Calculated properties

compound & space group & case & method & result \\
\hline
CdCoO2 & R-3m & (10-10) surface, 4.4 Å film & DFT (PBEsol) & mean distance to the closest neighbouring atom 1.966 Å; film thickness (nucleus to nucleus) 3.872 Å; shortest interatomic distance d$_{min}$ 1.797 Å \\
BaThTe4 & C2/m & (110) surface, 17.1 Å film & r2SCAN meta-GGA & mean distance to the closest neighbouring atom 3.118 Å; film thickness (nucleus to nucleus) 16.01 Å; shortest interatomic distance d$_{min}$ 2.780 Å \\
AgCu2Sn & - & (100) film, about 9 Å thick (on the ordered crystal's own axes), with Al for the outermost Sn & DFT (PBEsol) & mean distance to the closest neighbouring atom 2.596 Å; thickness t measured between outermost atomic centres 6.626 Å; shortest interatomic distance between a substituted site and the remainder of the film 2.510 Å \\
(10$\bar{1}$1) Al$_3$Cu$_2$ surface & R$\bar{3}$m & 4.9 Å thick layer & DFT (PBE) & mean distance to the closest neighbouring atom 2.475 Å; film thickness (nucleus to nucleus) 4.054 Å; shortest interatomic distance d$_{min}$ 2.465 Å \\
Ga$_6$MnLa$_2$ & - & film with its surfaces parallel to the (111) planes, ca. 10 Å thick, in the ordered crystal's own setting, outermost Ga sites occupied by Al & DFT (PBEsol) & mean distance to the closest neighbouring atom 2.616 Å; thickness t measured between outermost atomic centres 7.933 Å; shortest interatomic distance between a substituted site and the remainder of the film 2.504 Å \\
(010) FeB-type NiY surface & - & 8.2 Å thick layer & DFT (PBE) & mean distance to the closest neighbouring atom 2.582 Å; film thickness (nucleus to nucleus) 6.058 Å; shortest interatomic distance d$_{min}$ 2.388 Å \\
(11$\bar{2}$0) InAlGaP$_3$ surface & P3m1 & 5.9 Å thick layer & DFT (PBEsol) & mean distance to the closest neighbouring atom 2.370 Å; film thickness (nucleus to nucleus) 4.656 Å; shortest interatomic distance d$_{min}$ 2.321 Å \\
Pt2B & P63/mmc & (10-10) surface, 7.6 Å film & DFT (PBE) & mean distance to the closest neighbouring atom 2.140 Å; film thickness (nucleus to nucleus) 6.897 Å; shortest interatomic distance d$_{min}$ 2.090 Å \\
Ga3Al2P4As & Imm2 & (100) surface, 3.9 Å film & DFT (PBE) & mean distance to the closest neighbouring atom 2.319 Å; film thickness (nucleus to nucleus) 2.814 Å; shortest interatomic distance d$_{min}$ 2.301 Å \\
(110) Heusler Co$_2$MnSi surface & Fm$\bar{3}$m & 3.9 Å thick layer & DFT (PBEsol) & mean distance to the closest neighbouring atom 2.353 Å; film thickness (nucleus to nucleus) 2.304 Å; shortest interatomic distance d$_{min}$ 2.339 Å \\
(0001) Au$_3$La surface & P6$_3$/mmc & 4.7 Å thick layer & DFT (PBEsol) & mean distance to the closest neighbouring atom 2.983 Å; film thickness (nucleus to nucleus) 2.429 Å; shortest interatomic distance d$_{min}$ 2.982 Å \\
2H-WS$_2$ & P6$_3$/mmc & two-dimensional structure, number of layers: 5 & rev-vdW-DF2 & mean distance to the closest neighbouring atom 2.416 Å; thickness t measured between outermost atomic centres 28.02 Å; average spacing between neighboring layers 6.215 Å \\
(100) ordered Hf$_{0.5}$Zr$_{0.5}$O$_2$ surface & Pmmn & 3.6 Å thick layer & DFT (PBEsol) & mean distance to the closest neighbouring atom 1.980 Å; film thickness (nucleus to nucleus) 1.907 Å; shortest interatomic distance d$_{min}$ 1.975 Å \\
W$_3$S$_4$Se$_2$ & Cm & two-dimensional structure, 1 monolayer & PBE+D3(BJ) & mean distance to the closest neighbouring atom 2.436 Å; thickness t measured between outermost atomic centres 3.322 Å; lattice constant a 3.201 Å; b 16.61 Å \\
CuNiCo & - & film with its surfaces parallel to the (100) planes, ~12 Å slab cut parallel to {0001} of the hexagonal parent structure, with Rh occupying the outermost Co sites & DFT (PBEsol) & mean distance to the closest neighbouring atom 2.426 Å; thickness t measured between outermost atomic centres 10.41 Å; shortest interatomic distance between a substituted site and the remainder of the film 2.477 Å \\
(110) B3 AlAs surface & - & 6.0 Å thick layer & r2SCAN meta-GGA & mean distance to the closest neighbouring atom 2.436 Å; film thickness (nucleus to nucleus) 4.436 Å; shortest interatomic distance d$_{min}$ 2.419 Å \\
MoNbS$_3$Se & Cm & two-dimensional structure, number of layers: 2 & PBE+D3(BJ) & mean distance to the closest neighbouring atom 2.438 Å; thickness t measured between outermost atomic centres 9.268 Å; average spacing between neighboring layers 5.986 Å \\
PtCo & - & film with its surfaces parallel to the (11$\bar{2}$0) planes, film thickness ~8 Å, {110}-oriented with respect to the parent cubic axes, Ir in place of the outermost Co & DFT-LDA & mean distance to the closest neighbouring atom 2.530 Å; thickness t measured between outermost atomic centres 6.740 Å; shortest interatomic distance between a substituted site and the remainder of the film 2.472 Å \\
Pb4SnSe5 & I4/mmm & (110) surface, 12.1 Å film & DFT (PBEsol) & mean distance to the closest neighbouring atom 2.833 Å; film thickness (nucleus to nucleus) 9.027 Å; shortest interatomic distance d$_{min}$ 2.727 Å \\
InSbTe$_3$ & R3m & two-dimensional structure, number of layers: 2 & PBE+D3(BJ) & mean distance to the closest neighbouring atom 2.980 Å; thickness t measured between outermost atomic centres 16.92 Å; average spacing between neighboring layers 9.817 Å \\
PbBrI & R3m & sheet, 3 layers & rev-vdW-DF2 & mean distance to the closest neighbouring atom 3.127 Å; thickness t measured between outermost atomic centres 17.02 Å; average spacing between neighboring layers 6.716 Å \\
(100) SrI$_2$ surface & Pnma & 12.6 Å thick layer & DFT (PBE) & mean distance to the closest neighbouring atom 3.341 Å; film thickness (nucleus to nucleus) 9.780 Å; shortest interatomic distance d$_{min}$ 3.283 Å \\
SrCu2Ge2 & I4/mmm & (100) surface, 8.4 Å film & DFT (PBEsol) & mean distance to the closest neighbouring atom 2.560 Å; film thickness (nucleus to nucleus) 6.728 Å; shortest interatomic distance d$_{min}$ 2.404 Å \\
Bi$_2$Sb$_2$Te$_5$Se & - & two-dimensional structure & DFT (PBEsol) & mean distance to the closest neighbouring atom 2.970 Å; thickness t measured between outermost atomic centres 7.508 Å; lattice constant a 4.247 Å; b 7.366 Å; mean Te–neighbor distance (3 nearest neighbors) 3.068 Å; mean Se–neighbor distance (3 nearest neighbors) 2.808 Å \\